First-principles data

1. bare ruthenium(10$\bar{1}$0), bis(ethylcyclopentadienyl)ruthenium adsorbed, in-plane cell area 0.92 nm²: transition-state theory on r2SCAN+rVV10 (remark: crowded by its periodic images; its electronic state is in doubt; r2SCAN+rVV10's magnetism here may be an artefact; the adsorbed molecule has a nearly broken bond) Arrhenius E$_{a}$ for molecular desorption at 250 °C 3.95 eV, log10(ν$_{des}$ / s⁻¹) for desorption of the intact molecule at 250 °C 17.8, log10 k$_{des}$ (k$_{des}$ in s⁻¹) for desorption of the intact molecule at 150 °C -29.3, log10 k$_{des}$ (k$_{des}$ in s⁻¹) for desorption of the intact molecule at 250 °C -20.2, log10 k$_{des}$ (k$_{des}$ in s⁻¹) for desorption of the intact molecule at 350 °C -14.2, log10 k$_{des}$ (k$_{des}$ in s⁻¹) for desorption of the intact molecule at 450 °C -9.8
2. amorphous HfO2 with 6.7 OH per nm², (cyclopentadienyl)tris(dimethylamido)hafnium adsorbed on a full inhibitor layer of 1-octanethiol (bound by OctSH + OH* → C8H17S* + H2O; 4.2 per nm²), 1.19 nm² cell, gas at 10 Pa: transition-state theory on HSE06-D3(BJ)//r2SCAN+rVV10 (remark: not checked against measurements; one patch of a glass that a learned potential made; with estimated vibrations) log10(equilibrium coverage) of the molecularly adsorbed species at 250 °C, as a fraction of sites and with reactions neglected -9.7